DFT results

Formula, Symmetry, Theory, Remark, ΔEf [eV per atom]
TiMoSe4, "C2/m, #12", rev-vdW-DF2, -, -0.78
HfSi4C4Sn, "Cm, #8", GAM, -, 0.43
Pb3Si2C3, "Fmm2, #42", MACE-MPA-0 (machine-learned potential), doubtful: it relaxed to a cell whose proportions differ from the given one's by over 8%, 0.64
ordered MoTaS2.5Te1.5, "P3m1, #156", rSCAN, doubtful: it includes the strain energy of another functional's geometry, -0.78
Nb2VS2Se4, P3m1, r²SCAN+D3(BJ), -, -0.97
Ni3Ag7, "C2/m, #12", PBEsol, -, 0.19
Ir2CrHf, "P2/m, #10", r2SCAN, doubtful: it includes the strain energy of another functional's geometry, -0.46
Bi2CuLiSe4, "P2/m, #10", BEEF-vdW, doubtful: it includes the strain energy of another functional's geometry, -0.45
Mo2V, "I4/mmm, #139", SevenNet-0 (machine-learned potential), -, -0.13
Ir2Pd3RuSi3, "Imm2, #44", r2SCAN, -, -0.51
W2InCuS8, "C2/c, #15", PBEsol, -, -0.38
AlLiNiSc, "F-43m, #216", HSE06, -, -0.47